Q: What does r2SCAN+rVV10 give for a shorted capacitor of polar (Pca21) ZrO2 (001) between Ti-ended TiN(111) electrodes (8 cation planes thick, rock-salt TiN strained to fit the film, abrupt single-domain model, polarization counted from cubic fluorite, with 1 O added for each outermost cation at its top interface, polarized toward the top interface) (remark: not checked against measurements)?
A: The out-of-plane electric field in the film (negative if it opposes the polarization) is 1.1 MV/cm.

Q: What does PBEsol on r2SCAN+rVV10 geometries give for an orthorhombic (Pca2_1) Hf0.5Zr0.5O2(111) ferroelectric capacitor with Ru(0001) electrodes at zero bias (6 cation planes thick, ordered alloy, hcp Ru strained to fit the film, single domain, polarization counted from cubic fluorite, with Ga in place of all the outermost cations and 1/2 O removed for each outermost cation at its top interface, polarized toward the top interface) (remark: not checked against measurements; an interface reacted)?
A: The out-of-plane electric field in the film (negative if it opposes the polarization) is 5.4 MV/cm.

Task: estimate the RPBE on r2SCAN+rVV10 geometries result for a shorted capacitor of polar (Pca21) HfO2 (001) between Ti-ended TiB2(0001) electrodes (8 cation planes thick, AlB2-type TiB2 strained to fit the film, abrupt single-domain model, polarization counted from cubic fluorite) (remark: not checked against measurements).
Answer: out-of-plane electric field in the film (negative if it opposes the polarization) -2.2 MV/cm

Task: estimate the TASK on r2SCAN+rVV10 geometries result for an orthorhombic (Pca2_1) ZrO2(111) ferroelectric capacitor with Ru(0001) electrodes at zero bias (6 cation planes thick, hcp Ru strained to fit the film, abrupt single-domain model, polarization counted from cubic fluorite, with 1 O added for each outermost cation at its top interface, polarized away from the top interface) (remark: not checked against measurements).
Answer: out-of-plane electric field in the film (negative if it opposes the polarization) -4.5 MV/cm

Q: What does PBEsol on r2SCAN+rVV10 geometries give for a shorted Hf0.5Zr0.5O2-based FeCAP (Pca21 phase, (111) orientation) with Rh(111) electrodes (6 cation planes thick, ordered alloy, fcc Rh strained to fit the film, abrupt single-domain model, polarization counted from cubic fluorite, with 1/2 O removed for each outermost cation at its top interface, polarized toward the top interface) (remark: not checked against measurements)?
A: The out-of-plane electric field in the film (negative if it opposes the polarization) is -0.7 MV/cm.

Q: What does PBEsol on r2SCAN+rVV10 geometries give for a short-circuited TaN(111)/Al0.86B0.14N(0001)/TaN(111) capacitor with a wurtzite film and Ta-terminated electrodes (single-domain film of 8 cation layers, zigzag-chain ordering of the minority cation, NaCl-type TaN coherently strained to the film) (remark: not checked against measurements; an interface reacted)?
A: The out-of-plane electric field in the film (negative if it opposes the polarization) is 0.5 MV/cm.

Q: What does RPBE on r2SCAN+rVV10 geometries give for a short-circuited CoSi2(001)/Hf0.5Zr0.5O2(001)/CoSi2(001) capacitor with a ferroelectric Pca2_1 film and Si-terminated electrodes (8 cation planes thick, ordered alloy, fluorite-type CoSi2 strained to fit the film, abrupt single-domain model, polarization counted from cubic fluorite, with 1/2 O added for each outermost cation at its top interface, polarized toward the top interface) (remark: not checked against measurements; the electrode is strained by up to 5.1%)?
A: The out-of-plane electric field in the film (negative if it opposes the polarization) is -2.1 MV/cm.

Q: What does PBEsol on r2SCAN+rVV10 geometries give for a shorted capacitor of polar (Pca21) Hf0.5Zr0.5O2 (001) between Pt(111) electrodes (8 cation planes thick, ordered alloy, fcc Pt strained to fit the film, abrupt single-domain model, polarization counted from cubic fluorite) (remark: not checked against measurements; the electrode is strained by up to 5.7%; an electrode reconstructed)?
A: The out-of-plane electric field in the film (negative if it opposes the polarization) is 2.2 MV/cm.

Task: estimate the PBEsol on r2SCAN+rVV10 geometries result for an orthorhombic (Pca2_1) ZrO2(001) ferroelectric capacitor with Mo(110) electrodes at zero bias (8 cation planes thick, bcc Mo strained to fit the film, abrupt single-domain model, polarization counted from cubic fluorite, with 1/2 O removed and 1/2 N added for each outermost cation at its top interface, polarized away from the top interface) (remark: not checked against measurements).
Answer: out-of-plane electric field in the film (negative if it opposes the polarization) 0.5 MV/cm

Task: estimate the r2SCAN+rVV10 result for a shorted capacitor of polar (Pca21) Hf0.5Zr0.5O2 (001) on Ti-ended TiN(111) and under Nb-ended NbN(111) (8 cation planes thick, ordered alloy, rock-salt TiN and rock-salt NbN strained to fit the film, abrupt single-domain model, polarization counted from cubic fluorite, polarized away from the top interface) (remark: not checked against measurements; an electrode reconstructed; the film became distorted at an interface).
Answer: out-of-plane electric field in the film (negative if it opposes the polarization) -3.5 MV/cm

Q: What does LDA on r2SCAN+rVV10 geometries give for a (001)-oriented SrNbO3/P4mm-KNbO3/SrNbO3 heterostructure with NbO2-terminated electrodes under short-circuit boundary conditions (17 cation planes thick, ending in KO, cubic perovskite SrNbO3 strained to fit the film, started as one domain, polarity named as it started) (remark: not checked against measurements; the film split into two opposed domains, so its polarization and field are only means; sensitive to the k-mesh; carriers spilled into the film in r2SCAN+rVV10, so barriers and fields reflect a pinned band edge, not the interface; rough, as the potential in the film isn't linear)?
A: The out-of-plane electric field in the film (negative if it opposes the polarization) is 0.0 MV/cm.

Task: estimate the LDA on r2SCAN+rVV10 geometries result for a wurtzite-phase Al0.86Sc0.14N (0001) layer between two grounded W-terminated WN (0001) contacts (8 cation layers thick, ordered alloy with zigzag minority-cation chains, NiAs-type WN strained to match the film, abrupt interfaces, single domain) (remark: not checked against measurements).
Answer: out-of-plane electric field in the film (negative if it opposes the polarization) 4.0 MV/cm

Task: estimate the LDA on r2SCAN+rVV10 geometries result for an orthorhombic (Pca2_1) Hf0.5Zr0.5O2(001) ferroelectric capacitor with W(110) electrodes at zero bias (bcc tungsten constrained to the film's in-plane cell, ordered alloy 8 cationic layers thick, one domain, sharp interfaces, 1/2 surplus oxygen per outer-layer cation on the top-electrode side, polarization defined against cubic fluorite and pointing to that side) (remark: not checked against measurements).
Answer: out-of-plane electric field in the film (negative if it opposes the polarization) -0.2 MV/cm

Q: What does r2SCAN+rVV10 give for the monoclinic-phase (P21/c) ZrO2 (001) capacitor with shorted O-terminated IrO2(100) top and bottom electrodes (8 cation planes thick, clamped to the polar phase's lattice, twofold axis a along the polar phase's long axis, rutile IrO2 strained to fit the film, single domain) (remark: not checked against measurements; an electrode reconstructed)?
A: The out-of-plane electric field in the film (magnitude) is 0.0 MV/cm.

Q: What does LDA on r2SCAN+rVV10 geometries give for a short-circuited IrAl(001)/Zn0.67Mg0.33O(0001)/IrAl(001) capacitor with a wurtzite film and Al-terminated electrodes (8 cation layers, ordered alloy with the minority cation in zigzag chains, CsCl-structure IrAl electrodes strained to the film's in-plane lattice, single domain) (remark: not checked against measurements; the electrode is strained by up to 6.2%; an interface reacted; a band edge is near the Fermi level in r2SCAN+rVV10, so carriers may spill into the film)?
A: The out-of-plane electric field in the film (negative if it opposes the polarization) is 3.2 MV/cm.

Q: What does RPBE on r2SCAN+rVV10 geometries give for a shorted capacitor of polar (Pca21) ZrO2 (111) between Cr(111) electrodes (6 cation planes thick, bcc Cr strained to fit the film, abrupt single-domain model, polarization counted from cubic fluorite) (remark: not checked against measurements; the electrode is strained by up to 6.5%; an electrode reconstructed; sensitive to spin)?
A: The out-of-plane electric field in the film (negative if it opposes the polarization) is 2.3 MV/cm.

Q: What does TASK on r2SCAN+rVV10 geometries give for a shorted capacitor of wurtzite Al0.67Sc0.33N (0001) between Mo(110) electrodes (8 cation planes thick, ordered alloy with zigzag chains of the rarer cation, bcc Mo strained to fit the film, abrupt single-domain model, with W in place of the metal of the electrode's first plane at its top interface, polarized toward the top interface) (remark: not checked against measurements)?
A: The out-of-plane electric field in the film (negative if it opposes the polarization) is 2.6 MV/cm.

Q: What does PBEsol in Quantum ESPRESSO on r2SCAN+rVV10 geometries give for an orthorhombic (Pca2_1) ZrO2(001) ferroelectric capacitor with N-terminated MoN(0001) electrodes at zero bias (8 cation layers, mismatch taken up by straining the NiAs-type MoN, abrupt interfaces, no domain walls, P = 0 taken at cubic fluorite) (remark: not checked against measurements; the electrode is strained by up to 7.6%; an electrode reconstructed)?
A: The out-of-plane electric field in the film (negative if it opposes the polarization) is 9.8 MV/cm.

Q: What does RPBE on r2SCAN+rVV10 geometries give for a shorted capacitor of polar (Pca21) HfO2 (001) between V-ended VN(111) electrodes (8 cation planes thick, rock-salt VN strained to fit the film, abrupt single-domain model, polarization counted from cubic fluorite) (remark: not checked against measurements)?
A: The out-of-plane electric field in the film (negative if it opposes the polarization) is 2.8 MV/cm.

Q: What does r2SCAN+rVV10 give for an orthorhombic (Pca2_1) Hf0.5Zr0.5O2(001) ferroelectric capacitor with Ti-terminated TiN(111) electrodes at zero bias (8 cation planes thick, ordered alloy, at +1% biaxial strain, rock-salt TiN strained to fit the film, abrupt single-domain model, polarization counted from cubic fluorite) (remark: not checked against measurements)?
A: The out-of-plane electric field in the film (negative if it opposes the polarization) is -0.6 MV/cm.

Task: estimate the LDA on r2SCAN+rVV10 geometries result for a wurtzite-phase Al0.75Y0.25N (0001) layer between two grounded Zr-terminated ZrB2 (0001) contacts (8 cation layers thick, ordered alloy with zigzag minority-cation chains, AlB2-type ZrB2 strained to match the film, abrupt interfaces, single domain) (remark: not checked against measurements; the electrode is strained by up to 5.6%; carriers spilled into the film in r2SCAN+rVV10, so barriers and fields reflect a pinned band edge, not the interface).
Answer: out-of-plane electric field in the film (negative if it opposes the polarization) 10.7 MV/cm

Task: estimate the r2SCAN+rVV10 result for an orthorhombic (Pca2_1) HfO2(001) ferroelectric capacitor with Rh(111) electrodes at zero bias (film: 8 cation layers, single domain, electrodes: FCC Rh strained to film, interfaces: abrupt, polarization reference: cubic fluorite) (remark: not checked against measurements; the electrode is strained by up to 5.8%).
Answer: out-of-plane electric field in the film (negative if it opposes the polarization) 4.0 MV/cm

Q: What does PBEsol on r2SCAN+rVV10 geometries give for a short-circuited TiN(111)/Al0.67Sc0.33N(0001)/TiN(111) capacitor with a wurtzite film and Ti-terminated electrodes (8 cation planes thick, ordered alloy with zigzag chains of the rarer cation, rock-salt TiN strained to fit the film, abrupt single-domain model, with 1/3 N removed and 1/3 O added for each outermost cation at its top interface, polarized away from the top interface) (remark: not checked against measurements; the electrode is strained by up to 5.6%; a band edge may be pinned at the Fermi level)?
A: The out-of-plane electric field in the film (negative if it opposes the polarization) is 7.3 MV/cm.

Task: estimate the r2SCAN+rVV10 result for a shorted capacitor of tetragonal (P4mm) PbZr0.5Ti0.5O3 (001) between O-ended IrO2(101) electrodes (11 cation planes thick, ending in PbO, ordered alloy, rutile IrO2 strained to fit the film, single domain) (remark: not checked against measurements; the electrode is strained by up to 5.9%; an interface reacted).
Answer: out-of-plane electric field in the film (negative if it opposes the polarization) -2.2 MV/cm